Computed values

- non-crystalline InGaZnO4 carrying 6.9 OH per nm² of surface, surface Ga atom (bonded to 3 O, and to O of the adsorbate; 1.1 Å below the adsorbate-free surface's top heavy atom) beside the adsorbed product of the step O-GaEt2* + H2O → O-GaEt(OH)* + C2H6 (earlier: GaEt3 binds at O-H and loses Et as C2H6), coverage 0.86 × 10¹⁴ cm⁻²: HSE06 ΔSCF on r²SCAN+rVV10 geometries (remark: its lab check passed, but had no case like this; one small patch, and a learned potential made the glass; the surface is metastable, as it has a lower form; the product may have lower forms) core-level Ga 2p3/2 binding-energy shift (relative to the substrate's own line) 0.85 eV